Computed values

Zn3O(SO4)2 (space group P21/m)
functional: r2SCAN meta-GGA
b-axis electron effective mass: 0.43 m_0
me* at 10° from the ab-plane normal: 0.48 m_0
me* at 10° from a: 0.49 m_0

orthorhombic Na1 Pa1 Pt1 Se3 (space group Cmcm, orthorhombic)
functional: r2SCAN meta-GGA
electron effective mass along a: 4.8 m_0
c-axis electron effective mass: 36 m_0

GeNb2O6 (space group C2/c)
functional: r2SCAN meta-GGA
b-axis electron effective mass: 1.7 m_0
me* at 34° from the ab-plane normal: 1.7 m_0
me* at 34° from a: 2.7 m_0

orthorhombic CrN (chromium mononitride) (space group Cmcm, orthorhombic)
functional: r2SCAN meta-GGA
c-axis electron effective mass: 0.42 m_0
electron effective mass along a: 7.6 m_0
b-axis electron effective mass: 8.8 m_0